The Cr_Ge defect in ordered Ge0.25Si0.75 (space group P-4m2) (ordered alloy) was studied in DFT-r2SCAN (remark: may be far off, from a poor partition), where its Bader charge of the Cr atom (defect charge 0) equals 0.63 e and its Bader charge of the Cr atom (defect charge -1) equals 0.64 e.